Computed values

We ran r2SCAN+rVV10 on ZrInTe2 (P-3m1, trigonal) and found that its nearest neighbours (Zr–Te) is 2.92 Å and its nearest neighbours (In–Te) is 3.41 Å.
When Mn2P4O13 (P21/c, monoclinic) is calculated with r2SCAN+U, the shear modulus is 41.5 GPa, the Young's modulus is 98.4 GPa, the Poisson ratio is 0.19, the density is 3.13 g/cm³, the hydrostatic bulk modulus is 49.7 GPa and the universal anisotropy index is 0.66.
When Pt7RhLa2P (Amm2, orthorhombic) is calculated with r2SCAN, the width of hyperbolic range is 0.00 eV and the mean interband ε2 from 800 to 2500 nm is 41.
We ran r2SCAN on PaLi3O4 (I4/mmm, tetragonal) and found that its formation energy is -2.90 eV/atom.
We ran r2SCAN on Li2GeSeS2 (Cmc21, orthorhombic) and found that its calculated band gap is 2.59 eV.
When thenardite-type Cd2SiO4 is calculated with r2SCAN, the electron density of states mass is 0.32 m_e, the effective density of conduction states at 300 K is 4.5e+18 per cm³, the distance to the next conduction band is 3.57 eV, the hole mass is 3.5 m_e, the hole density of states mass is 4.7 m_e and the effective density of valence states at 300 K is 2.5e+20 per cm³.
We ran r2SCAN+rVV10 on SrScP (P4/nmm) and found that its mean Bader basin volume (Sr) is 33.3 Å³, its mean Bader basin volume (Sc) is 12.8 Å³ and its mean Bader basin volume (P) is 38.9 Å³.
When Ga4Ni2Zr3 (C2/m, monoclinic) is calculated with r2SCAN, the electrons per atom (filled shells, Ga 4p) is 2.4 and the band centre from the Fermi level (filled shells, Ga 4p) is -2.76 eV.